Simulation summary

When Co₄P₄SeS₃ (space group R3) is calculated with PBEsol, the electron effective mass is 1.82 m_0. When Sc₂ZrMg (space group Pmm2) is calculated with WC, the DOS near E_F (about ±0.2 eV) is 1.487 states/eV per atom and the ⟨v_F⟩ is 1.881 10⁵ m/s. When Cu₂InAlSe₄ (space group I-4) (+1.5% biaxial strain in the (001) plane, other dimensions held) is calculated with r²SCAN (remark: without LO-TO splitting), the highest optical phonon frequency at Γ is 331 1/cm. When BiInSb₂S₆ (space group Imm2) is calculated with r²SCAN, the calculated density is 5.296 g/cc, the average distance from each atom to its closest neighbor is 2.649 angstrom, the a is 3.938 angstrom, the lattice parameter b is 5.556 angstrom, the c lattice constant is 21.77 angstrom and the ⟨d⟩ from the S site to its 6 NNs is 2.918 angstrom.